Simulation summary

Task: estimate the r²SCAN+rVV10 result for Pa₂K₂Te₅ [Cmce, no. 64].
Answer: computed minimum direct band gap 0.12 eV and bandgap calculated with spin–orbit coupling (SOC) 0.00 eV

Task: estimate the HSE06 result for Sc₂TmLi₃Se₆ [C2/m, no. 12] (remark: 4f levels left out).
Answer: computed minimum direct band gap 2.78 eV